Calculated properties

Compound  Symmetry  experiment  Method  Result
C3A  R$\bar{3}$  Ca3Al2O6 (β, Pa-3): density 3.04 g/cm³  r2SCAN+rVV10  density 3.00 g/cm³; energy above competing phases 91 meV/atom; cohesive energy 6.10 eV/atom
KGdMo2O8  P-1  -  r2SCAN+U  density 4.96 g/cm³; energy above competing phases -36 meV/atom